Computed values

According to DFT (PBEsol), Ga-site Al in BaRh2GaAs (I4mm) (1 out of 5) has a density of states within about 0.4 eV of the Fermi level of 0.373 states/eV per atom.
At the rVV10 level, a neutral Te-on-Mo antisite (site 3 of 3) in TaMo3Se4Te4 (Cm) (supercell of 24 atoms) shows a density of states within about 0.4 eV of the Fermi level of 0.271 states/eV per atom.
At the DFT (PBEsol) level, Ca-site Hf (site 2 of 3) in Sr3Ca5 (Cmmm) (1 out of 20) shows a density of states within about 0.4 eV of the Fermi level of 1.364 states/eV per atom.
According to DFT (PBEsol), Ga substituting for Al in Ti2Cu3Al (P63/mmc) (1 in 6) has a density of states within about 0.4 eV of the Fermi level of 0.899 states/eV per atom, a spin polarisation near the Fermi level of 20.13 %, a net spin moment of the cell of 15.72 μB and a largest spin moment on one atom of 1.000 μB.
According to DFT (PBEsol), Cd substituting for In (site 3 of 3) in NiIn6 (P4/mmm) (1 in 24) has a density of states within about 0.4 eV of the Fermi level of 0.488 states/eV per atom.
According to BEEF-vdW, N-site F (site 1 of 2) in Zr3CN2 (P-6m2) (1 out of 12) (remark: doubtful: the average over energy may be far from the value at the Fermi level itself, and can even change the other way) has a density of states within about 0.4 eV of the Fermi level of 0.279 states/eV per atom.
According to DFT (r2SCAN), Ni-site Pt (next to 12 Ni) in Ni7Sn (Fm-3m) (1 out of 28) has a density of states within about 0.4 eV of the Fermi level of 0.947 states/eV per atom, a spin polarisation near the Fermi level of -58.26 % and a largest spin moment on one atom of 0.834 μB.
At the DFT (r2SCAN) level, MgIn2Y3Zn3 (Amm2) shows a density of states within about 0.4 eV of the Fermi level of 0.466 states/eV per atom and an energy of mixing from MgYZn and InYZn in the P-62m structure of -31.29 meV/atom.
At the BEEF-vdW level, a neutral Co vacancy in Sc4CoPd2Zn (R-3m) (32-atom cell) shows a density of states within about 0.4 eV of the Fermi level of 0.783 states/eV per atom.
According to DFT (LDA), NiAgAl2 (P4/mmm) has a density of states within about 0.4 eV of the Fermi level of 0.272 states/eV per atom.
At the DFT (PBEsol) level, N-site As in Mn3AuN (Pm-3m) (1 out of 8) (remark: not the ground state) shows a density of states within about 0.4 eV of the Fermi level of 0.705 states/eV per atom, a spin polarisation near the Fermi level of -11.80 %, a net spin moment of the cell of 76.55 μB and a largest spin moment on one atom of 3.031 μB.
According to DFT (PBEsol), a substitutional Pt impurity (site 2 of 2) in gold (C2/m) (1 out of 27) (remark: doubtful) has a density of states within about 0.4 eV of the Fermi level of 0.263 states/eV per atom.
At the r2SCAN+rVV10 level, Zr-site Sb in rock-salt zirconium(IV) carbide (Fm-3m) (1 out of 16) shows a density of states within about 0.4 eV of the Fermi level of 0.173 states/eV per atom.
At the BEEF-vdW level, Ge substituting for Al (next to 3 Ag, 5 Al and 5 Cu) in AgCu2Al5 (Cm) (1 in 15) shows a density of states within about 0.4 eV of the Fermi level of 0.295 states/eV per atom.
According to BEEF-vdW, Zr-site W in Ca4Zr3TaN8 (R-3m) (1 out of 6) has a density of states within about 0.4 eV of the Fermi level of 0.217 states/eV per atom.
At the BEEF-vdW level, a neutral N interstitial in Ti3HfCN3 (Pm-3m) (32-atom cell) shows a density of states within about 0.4 eV of the Fermi level of 0.373 states/eV per atom.